Calculated properties

[r²SCAN] interstitial Ga in amorphous Si2N2O, EF at midgap (remark: not checked against measurements; a learned potential made the glass; the guest binds to a flaw of the glass in some cells): most stable charge state = 1 e
[PBEsol on r²SCAN geometries] interstitial Pb in amorphous SiO2, EF at midgap (remark: not checked against measurements; a learned potential made the glass): most stable charge state = 1 e
[PBEsol on r²SCAN geometries] interstitial Cu in amorphous Si4O5N2, EF at midgap (remark: not checked against measurements; a learned potential made the glass): most stable charge state = 1 e
[PBEsol on r²SCAN geometries] interstitial Cs in a-SiN:H with 20 at.% H, EF at midgap (remark: not checked against measurements; the glass is a bond-switching model; the guest binds to a flaw of the glass in some cells): most stable charge state = 1 e
[PBEsol on r²SCAN geometries] interstitial Li in amorphous La2O3, EF at midgap (remark: not checked against measurements; a learned potential made the glass): most stable charge state = 1 e
[r²SCAN] an extra Al atom in amorphous Sc2O3, Fermi level at mid-gap (remark: not checked against measurements; a learned potential made the glass): most stable charge state = 3 e
[PBEsol on r²SCAN geometries] interstitial In atom in porous organosilicate glass (SiCOH) with two methyls per three Si atoms, EF at midgap (remark: not checked against measurements; the glass is a bond-switching model): most stable charge state = 1 e
[r²SCAN] an extra Ba atom in amorphous InGaZnO4, Fermi level at mid-gap (remark: not checked against measurements; a learned potential made the glass): most stable charge state = 2 e
[r²SCAN+rVV10 on r²SCAN geometries] extra Ir atom in amorphous fluorosilicate glass (SiOF) with 7% F, EF at midgap (remark: not checked against measurements; the glass is a bond-switching model): most stable charge state = 0.00 e
[r²SCAN] interstitial Mo in amorphous HfAl2O5, EF at midgap (remark: not checked against measurements; a learned potential made the glass; a higher charge may be more stable): most stable charge state = 3 e
[HSE06 on r²SCAN geometries] interstitial Ir in amorphous Al2O3, EF at midgap (remark: not checked against measurements; a learned potential made the glass): most stable charge state = 1 e
[r²SCAN+rVV10 on r²SCAN geometries] an extra Cu atom in amorphous GeO2, Fermi level at mid-gap (remark: not checked against measurements; a learned potential made the glass): most stable charge state = 1 e